DFT results

formula; case; functional; remark; result
amorphous HfO₂ surface bearing 6.7 OH groups per nm²; "reaction [C4H9S]* + ZrCp(NMe2)3 → NMe2* + [C4H9S]Zr(C5H5)(NMe2)2 (ZrCp(NMe2)3 = (cyclopentadienyl)tris(dimethylamido)zirconium) at a full inhibitor layer of butanethiol (bound by BuSH + OH* → C4H9S* + H2O; 3.3 per nm²), less one molecule per cell,, A = 1.19 nm², P = 10 Pa"; transition-state theory on optB88-vdW//r²SCAN+rVV10; "not checked against measurements; in the adsorbed product the ligand only bridges to the surface; no saddle was found; one patch of a glass that a learned potential made; the products lie above the transition state; with estimated vibrations"; "log10 of net reaction events per site per second at 150 °C, disregarding competing reactions -10.2; log10 of net reaction events per site per second at 250 °C, disregarding competing reactions -8.8; log10 of net reaction events per site per second at 350 °C, disregarding competing reactions -6.8"
Cu(100), with half a layer of Cl in fourfold hollows (c(2×2)); tricarbonyl(trimethylenemethane)ruthenium adsorbed, 1.01 nm² cell; transition-state theory on optB88-vdW//r²SCAN+rVV10; not checked against measurements; "log10 of the molecular desorption rate constant in s⁻¹ at 150 °C 11.5; log10 of the molecular desorption rate constant in s⁻¹ at 250 °C 12.5"
α-cristobalite SiO₂(101) slab terminated with chlorine at 4.9 atoms/nm²; reaction Mo(PhEt)2 → Mo(PhEt)* + PhEt (Mo(PhEt)2 = bis(ethylbenzene)molybdenum), A = 1.63 nm², P = 10 Pa; transition-state theory on ωB97M-V//r²SCAN+rVV10; "r2SCAN+rVV10 missed its lab check on sticking probabilities; a higher saddle may lie on the way; a lower path may exist; an upper limit"; "log10 of net reaction events per site per second at 150 °C, disregarding competing reactions -23.1; log10 of net reaction events per site per second at 250 °C, disregarding competing reactions -18.8; log10 of net reaction events per site per second at 350 °C, disregarding competing reactions -15.9; log10 of net reaction events per site per second at 450 °C, disregarding competing reactions -13.7"
bare cubic TaN(100), distorted; "reaction hexyne → C6H9* + H* (by C-H scission, on the surface's metal atoms; hexyne = 3-hexyne), A = 1.54 nm² per cell"; RPBE//r²SCAN+rVV10; "not checked against measurements; a structure isn't fully relaxed; its electronic state is in doubt; the ideal slab's distortion is peculiar to this cell"; E(adsorbed products) − E(separated reactants) -1.04 eV
clean TiN (100) facet; "reaction [C2H5O]* + Mo(cht)(CO)3 → [C2H5O]Mo(cht)(CO)2* + CO (Mo(cht)(CO)3 = tricarbonyl(cycloheptatriene)molybdenum) at a full inhibitor layer of ethanol (bound by EtOH → C2H5O* + ½ H2; 6.7 per nm²), less one molecule per cell,, A = 1.78 nm², P = 10 Pa"; transition-state theory on rev-vdW-DF2//r²SCAN+rVV10; "not checked against measurements; a spectator ligand has slipped on or left its metal; its electronic state is in doubt; no saddle was found; the products lie above the transition state; with estimated vibrations"; "log10 of net reaction events per site per second at 150 °C, disregarding competing reactions -23.5; log10 of net reaction events per site per second at 250 °C, disregarding competing reactions -19.0; log10 of net reaction events per site per second at 350 °C, disregarding competing reactions -15.9"
bare Mo(110); "reaction MoF6 → MoF4* + F* + F* at a full inhibitor layer of butanal (bound by butanal → C4H7O* + ½ H2; 5.9 per nm²), less one molecule per cell,, 1.54 nm² cell"; optB88-vdW//r²SCAN+rVV10; "not checked against measurements; from a constrained structure, not a true saddle; the inhibitors move aside, over an unknown barrier; the top may be a constrained point on the way into the layer"; E_TS relative to the separated reactants -0.99 eV
amorphous Al2O3 with 7.2 F per nm²; "reaction F* + HfCl4 → Cl* + HfFCl3 at a full inhibitor layer of (dimethylamino)trimethylsilane (bound by SiMe3(NMe2) → SiMe3(NMe2)*; 0.9 per nm²), 1.11 nm² cell, gas at 10 Pa"; transition-state theory on optB88-vdW//r²SCAN+rVV10; "not checked against measurements; from a constrained structure, not a true saddle; one patch of a glass that a learned potential made; the slab has a lower form; with estimated vibrations"; "Arrhenius activation energy of the reaction from the adsorbed state at 250 °C 0.71 eV; common logarithm of the forward reaction rate coefficient (per second, from the adsorbed state) at 250 °C 6.3; log10(k_−1/s⁻¹) for the reverse step at 250 °C 6.6; log10 of the reaction probability at 250 °C -0.1"
bare Ru(0001) surface; "reaction [C8H18O3P]H* + Ru(EtCp)2 → [C8H18O3P]Ru(EtCp)* + EtCpH (Ru(EtCp)2 = bis(ethylcyclopentadienyl)ruthenium) at a full inhibitor layer of octylphosphonic acid (bound by OctPO3H2 → PC8H18O3* + ½ H2; 5.7 per nm²), less one molecule per cell,, A = 1.57 nm², P = 10 Pa"; transition-state theory on rev-vdW-DF2//r²SCAN+rVV10; "not checked against measurements; a higher saddle may lie on the way; an inhibitor lifts off the surface, over an unknown barrier; an unconfirmed saddle; the reference layer relaxed to a lower form; with estimated vibrations"; common logarithm of the forward reaction rate coefficient (per second, from the adsorbed state) at 250 °C -16.6
pristine Si–Co–Si trilayer-terminated CoSi₂(111); "reaction [C6H5N]H* + Hf(NMe2)4 → [C6H5N]Hf(NMe2)3* + HNMe2 (Hf(NMe2)4 = tetrakis(dimethylamido)hafnium) at a full inhibitor layer of aniline (bound by aniline → C6H6N* + H*; 3.6 per nm²), less one molecule per cell,, A = 1.10 nm², P = 10 Pa"; transition-state theory on rev-vdW-DF2//r²SCAN+rVV10; "not checked against measurements; an unconfirmed saddle; the true top may be higher; with estimated vibrations"; "log10 of net reaction events per site per second at 150 °C, disregarding competing reactions -7.5; log10 of net reaction events per site per second at 250 °C, disregarding competing reactions -7.6; log10 of net reaction events per site per second at 350 °C, disregarding competing reactions -7.6"
O-Ru(C₅H₅)(CO)₂*-bearing amorphous Ta₂O₅ (4.7 OH per nm²) from O-H* + Ru(C5H5)(C2H5)(CO)2 → O-Ru(C₅H₅)(CO)₂* + C₂H₆; reaction Ru(C5H5)(CO)2* + H2 → RuH(C5H5)(CO)2* + H* (with that H on an atom that held the fragment, and then RuC7H6O2 leaves to the gas), A = 1.27 nm², P = 10 Pa; transition-state theory on ωB97M-V//r²SCAN+rVV10; "not checked against measurements; an upper limit; one patch of a glass that a learned potential made; the slab has a lower form"; "log10 of net reaction events per site per second at 150 °C, disregarding competing reactions -11.2; log10 of net reaction events per site per second at 250 °C, disregarding competing reactions -8.4; log10 of net reaction events per site per second at 350 °C, disregarding competing reactions -6.5; log10 of net reaction events per site per second at 450 °C, disregarding competing reactions -5.1"
bare Co(0001) surface; "reaction MoO2Cl2 → MoOCl2* + O* at a full inhibitor layer of butylphosphonic acid (bound by BuPO3H2 → PC4H10O3* + ½ H2; 5.4 per nm²), less one molecule per cell,, A = 1.47 nm² per cell"; rev-vdW-DF2//r²SCAN+rVV10; "not checked against measurements; the inhibitors move aside, over an unknown barrier"; E(adsorbed products) − E(separated reactants) -0.67 eV
dimerized Si(100)-(2×1) surface saturated with one Cl atom per dimer atom; "reaction Hf(NEtMe)4 → Hf(NEtMe)3* + NEtMe* (opening one of the surface's Si-Si bonds; Hf(NEtMe)4 = tetrakis(ethylmethylamido)hafnium), A = 1.18 nm², P = 10 Pa"; transition-state theory on HSE06-D3(BJ)//r²SCAN+rVV10; "r2SCAN+rVV10 missed its lab check on sticking probabilities; a higher saddle may lie on the way; a lower path may exist; an electron probably moves on adsorption; crowded by its periodic images; the product can fall back, so it assumes a further step that takes 1 s; with estimated vibrations"; "log10 of net reaction events per site per second at 150 °C, disregarding competing reactions -36.6; log10 of net reaction events per site per second at 250 °C, disregarding competing reactions -33.4; log10 of net reaction events per site per second at 350 °C, disregarding competing reactions -31.2; log10 of net reaction events per site per second at 450 °C, disregarding competing reactions -29.6"